First-principles data

Formula; Symmetry; Case; Theory; Remark; Principal ²⁹Si hyperfine value (smallest in size) [MHz]; Principal ²⁹Si hyperfine value (middle in size) [MHz]; Principal ²⁹Si hyperfine value (largest in size) [MHz]
sinoite (disilicon dinitride oxide); -; substitutional Ni on the Si site (NiSi), charge +1, spin 5/2, about C1 symmetry, nucleus: Si with 1 O at 1.61 Å and 3 N at 1.71 to 1.76 Å, 3.12 Å from the atom with the most spin; hybrid DFT (HSE06); the isotropic part lacks core polarization; 3.64; 4.41; 4.86
diamond cubic elemental silicon; -; Pt–Sn defect pair (PtSi–SnSi), charge -1, spin 1/2, about C1 symmetry, nucleus: Si with 4 Si at 2.36 Å, 5.9 Å from the atom with the most spin, mean of 2 alike; hybrid DFT (HSE06); "sensitive to the k-mesh; rough, as it's sensitive to the k-mesh; the isotropic part lacks core polarization"; -28.1; -28.9; -40.1
β-trisilicon tetranitride; -; C–Ti defect pair (CSi–TiSi), charge +1, spin 1/2, about C1 symmetry, nucleus: Si with 4 N at 1.72 to 1.73 Å, 1.72 Å from the atom with the most spin, the higher in isotropic coupling's size of 2 such; hybrid DFT (HSE06); the isotropic part lacks core polarization; 31.1; 31.9; 33.1
4H-carborundum; -; Mg–Si defect pair (MgSi–SiC), 4H polytype, charge +1, spin 1/2, on the hexagonal site of Si and the quasi-cubic site of C, about Cs symmetry, nucleus: Si with 3 C at 1.86 to 1.89 Å and 1 Si at 2.47 Å, 2.47 Å from the atom with the most spin, mean of 2 alike; hybrid DFT (HSE06); "this charge is never the stable one; the isotropic part lacks core polarization"; -81.7; -83.8; -153
zincblende boron nitride; -; Si–H defect pair (Si(B)–H(i)), charge +1, spin 1/2, about C3v symmetry, nucleus: Si with 1 H at 1.63 Å and 4 N at 1.70 Å, part of the defect, 1.63 Å from the atom with the most spin; hybrid DFT (HSE06); "this charge is never the stable one; the isotropic part lacks core polarization"; 3.30; 28.0; 28.0
alpha-quartz silicon(IV) oxide; -; Ge–Zr defect pair (GeSi–ZrSi), charge -1, spin 1/2, about C1 symmetry, nucleus: Si with 4 O at 1.59 to 1.64 Å, 3.08 Å from the atom with the most spin; hybrid DFT (HSE06); "a lower, rearranged state exists; the isotropic part lacks core polarization"; -16.3; -16.6; -23.2
zincblende Si0.5Ge0.5; -; substitutional Mn on the Si site (MnSi), an ordered alloy, charge 0, spin 3/2, about C3v symmetry, nucleus: Si with 4 Ge at 2.37 to 2.40 Å, 4.01 Å from the atom with the most spin, mean of 3 alike; hybrid DFT (HSE06); "may be spin-contaminated; sensitive to the k-mesh; the isotropic part lacks core polarization"; -7.10; -7.20; -9.44
zircon-type ZrSiO4; -; Al–Y defect pair (AlSi–YZr), charge -1, spin 1/2, about Cs symmetry, nucleus: Si with 4 O at 1.62 to 1.63 Å, 3.51 Å from the atom with the most spin, mean of 2 alike; hybrid DFT (HSE06); the isotropic part lacks core polarization; 0.62; 1.57; 1.65
wurtzite GaN; P63mc; Li on Ga's site next to Si on Ga's site, charge +1, spin 1, about C1 symmetry, nucleus: Si with 4 N at 1.73 to 1.80 Å, part of the defect, 3.87 Å from the atom with the most spin; hybrid DFT (HSE06); the isotropic part lacks core polarization; 0.67; 1.15; 1.27